## Cu₂In₂TeS₃ [C2, monoclinic]
optPBE-vdW results
energy of mixing from CuInS2 and CuInTe2 in the I-42d structure: 24.73 meV/atom

## Cu₂In₂Te₃S [C2, monoclinic]
DFT-PBEsol results
energy of mixing from CuInS2 and CuInTe2 in the I-42d structure: 16.86 meV/atom